Q: What does ωB97M-V//ωB97X-D3(BJ) give for anion dissociation (SiHBrI⁻ → SiBrI + H⁻, gas phase) (remark: not checked against measurements)?
A: The dissociation energy D_0 is 3.96 eV.

Task: estimate the r²SCAN+rVV10 result for the reaction O-H* + SiH3(NSi2H6) → O-SiH3* + disilazane (first ligand exchange) on hydroxylated monoclinic-phase HfO2 (-111), OH site density 2.3 per nm² terminal plus 2.3 per nm² bridging (1.31 nm² supercell) (remark: other bonds change too).
Answer: zero-point vibrational energy (ZPVE) correction to the TS energy, relative to the separated reactants -0.02 eV and ZPE correction to the reaction energy, separated reactants → separated products 0.01 eV